DFT results

LiSr3As2H (space group Pnma, orthorhombic) | r2SCAN | Li phonon band center 342 cm^-1 | Sr phonon band center 109 cm^-1 | As phonon band center 124 cm^-1 | H phonon band center 827 cm^-1
Tb(SO4)F·H2O (space group P21/c, monoclinic) | r2SCAN | Tb phonon band center 133 cm^-1 | H phonon band center 1669 cm^-1 | S phonon band center 697 cm^-1 | O phonon band center 498 cm^-1 | F phonon band center 291 cm^-1
Hf4C3 (space group R-3m, rhombohedral) | r2SCAN | Hf phonon band center 149 cm^-1 | C phonon band center 565 cm^-1
Mn3(BO3)2 (space group Pnnm) | r²SCAN+U | Mn phonon band center 185 cm^-1 | B phonon band center 877 cm^-1 | O phonon band center 480 cm^-1